First-principles data

RPBE//rev-vdW-DF2 predicts that the reaction Ru(EtCp)2* → Ru(cyclo[C(CHCH3)CHCHCHCH])(EtCp)* + H* on Ru(0001) precovered with 10.1 H per nm² (1.59 nm² cell) (remark: the search may have missed a lower arrangement of the layer; the reactant is unbound in this method, so this means little) has a forward activation barrier from the adsorbed reactant of 0.83 eV.
optB88-vdW//rev-vdW-DF2 predicts that CH2NH(ads) → CH2(ads) + NH(ads) on Mo(110) (remark: the same calculation in rev-vdW-DF2 missed its lab check) has a forward activation barrier from the adsorbed reactant of 0.71 eV and an ETS relative to the gas-phase reactant of -1.85 eV.
r²SCAN+rVV10//rev-vdW-DF2 gives the decomposition of surface-bound CH2CHCHC to surface-bound CHCHCHC and hydrogen adatom on Ir(211) (remark: the same calculation in rev-vdW-DF2 missed its lab check) a forward activation barrier from the adsorbed reactant of 0.39 eV.
r²SCAN+rVV10//rev-vdW-DF2 predicts that Me-amd ligand loss from AlH(Me-amd)* to give AlH* and Me-amd* on Al3Sc(111) with Al/Sc termination (Me-amd: N,N'-dimethylacetamidinate) (remark: the same calculation in rev-vdW-DF2 missed its lab check; DFT didn't follow the whole path) has a forward activation barrier from the adsorbed reactant of 0.66 eV.
r²SCAN+rVV10//rev-vdW-DF2 predicts that SiBr3N(CH3)2(ads) → N(CH3)2(ads) + SiBr3(ads) on C49-TiSi2(021) (Si termination, a < c < b) (remark: the same calculation in rev-vdW-DF2 missed its lab check; only an estimate, as no saddle converged) has a forward activation barrier from the adsorbed reactant of 1.49 eV and an ETS relative to the gas-phase reactant of 0.73 eV.
r²SCAN+rVV10//rev-vdW-DF2 gives Rh(CH2CHCH2)(CO)(ads) → Rh(CO)(ads) + CH2CHCH2(ads) on Rh(111) (remark: the same calculation in rev-vdW-DF2 missed its lab check; DFT didn't follow the whole path; the slab's lower magnetic state isn't used) a forward activation barrier from the adsorbed reactant of 0.16 eV.
rev-vdW-DF2 predicts that *CH3CH2CH3 → *CH3CH2CH2 + *H on Al3Ti(110) (Al-terminated) (remark: this method missed its lab check) has a forward activation barrier from the adsorbed reactant of 1.65 eV and an ETS relative to the gas-phase reactant of 1.37 eV.
rev-vdW-DF2 predicts that SiI2N(CH3)2* → N(CH3)2* + SiI2* on Si-terminated tetragonal MoSi2(112) (remark: this method missed its lab check) has a forward activation barrier from the adsorbed reactant of 0.24 eV.